First-principles data

## ZrO2:(Zn,W) in the polar Pca2₁ phase, on 6.25% and 6.25% of cation sites respectively, stress-free, one quasi-random Zr28Zn2W2O64 cell
r2SCAN+rVV10 results
remark: not checked against measurements
Hill-averaged bulk modulus: 190 GPa
Hill shear modulus, GH: 97 GPa

## La,H-codoped polar orthorhombic Hf0.5Zr0.5O2 (Pca2₁) with La on 6.25% of cation sites and H on 3.12% of anion sites, stress-free, one quasi-random Hf15Zr15La2O62H2 cell
LDA results
remark: not checked against measurements
Hill-averaged bulk modulus: 217 GPa
Hill shear modulus, GH: 106 GPa

## monoclinic (P21/c) Hf0.75Zr0.25O2 with Ca on 6.25% of the cation sites and compensating vacancies on 3.12% of the O sites, stress-free, one quasi-random Hf23Zr7Ca2O62 cell
r2SCAN+rVV10 results
remark: not checked against measurements
Hill-averaged bulk modulus: 184 GPa
Hill shear modulus, GH: 93 GPa

## HfO2:(Sc,P) in the polar Pca2₁ phase, on 6.25% and 6.25% of cation sites respectively, stress-free, one quasi-random Hf28Sc2P2O64 cell
r2SCAN+rVV10 results
remark: not checked against measurements; uncertain, as one strain is very soft
Hill-averaged bulk modulus: 192 GPa
Hill shear modulus, GH: 85 GPa

## HfO2:Sc,Mo (6.25 and 3.12 cat%, respectively) in the monoclinic P21/c phase, stress-free, one quasi-random Hf29Sc2MoO64 cell
r2SCAN+rVV10 results
remark: not checked against measurements
Hill-averaged bulk modulus: 183 GPa
Hill shear modulus, GH: 101 GPa

## Hf0.5Zr0.5O2:Pr (6.25 cat%) in the monoclinic P21/c phase with compensating V_O on 1.56% of sites, stress-free, one quasi-random Hf15Zr15Pr2O63 cell
r2SCAN+rVV10 results
remark: not checked against measurements
Hill-averaged bulk modulus: 171 GPa
Hill shear modulus, GH: 90 GPa